{"compound": "CuK3S2", "space_group": "R-3c, No. 167", "method": "HSEsol", "volume [Å³/atom]": 30}
{"compound": "CdMgTe2", "space_group": "P-4m2, No. 115", "method": "HSE", "magnetic moment [μB/atom]": 0.0}
{"compound": "BeRu2Nb(311)", "space_group": "Fm-3m, No. 225", "method": "r²SCAN", "work function [eV]": 3.7}
{"compound": "MnCa2SbO6", "space_group": "P21/c, No. 14", "method": "r2SCAN+U+rVV10", "density [g/cm³]": 5.03, "energy above competing phases [meV/atom]": -15}
{"compound": "MgBaI4", "space_group": "I-4, No. 82", "method": "r2SCAN+rVV10", "density [g/cm³]": 4.39, "energy above competing phases [meV/atom]": 156, "cohesive energy [eV/atom]": 3.15}
{"compound": "CsBS2", "space_group": "Immm, No. 71", "method": "r2SCAN+rVV10", "volume [Å³/atom]": 30}
{"compound": "Pa2Os2Sn", "space_group": "P4/mbm", "method": "r²SCAN", "magnetic moment [μB/atom]": 0.0}
{"compound": "WLiN2Cl4", "space_group": "I-4, No. 82", "method": "r2SCAN+U+rVV10", "magnetic moment [μB/atom]": 0.4}
{"compound": "K2Si5S11", "space_group": "P1, No. 1", "method": "r2SCAN+rVV10", "density [g/cm³]": 2.30, "cohesive energy [eV/atom]": 4.25}
{"compound": "CoZnF6", "space_group": "R-3, No. 148", "method": "r2SCAN+U", "density [g/cm³]": 4.40}
{"compound": "Zr3AlN", "space_group": "Cmcm", "method": "r2SCAN+rVV10", "volume [Å³/atom]": 17}
{"compound": "Na2SnN2", "space_group": "P-3m1", "method": "r2SCAN+rVV10", "density [g/cm³]": 3.94, "energy above competing phases [meV/atom]": 217, "cohesive energy [eV/atom]": 3.07, "states at Fermi level [per eV per atom]": 0.33}